Simulation summary

the CoNiSi2As2(11-20) surface [No. 160] (4.1 Å thin film) was studied in DFT (PBE), where its work function equals 4.75 eV. Within PBE+D3, a sheet of MgSnI4Br2 is found to have an ionisation energy of 6.57 eV. the PdIr(10-11) surface [No. 166] (4.7 Å thin film) was studied in RPBE, where its D(E) averaged from about 0.2 eV below to about 0.2 eV above EF equals 1.363 states/eV per atom. A nanosheet of Cd3Br4Cl2 [No. 2] (thickness 1 layer) was studied in PBEsol+D3, where its ionisation energy equals 7.36 eV.